When Pt-site Au (site 2 of 2) in Pt6WV (No. 187) (1 of 18 replaced) is calculated with r²SCAN, the density of states within about 0.4 eV of the Fermi level is 0.716 states/eV per atom.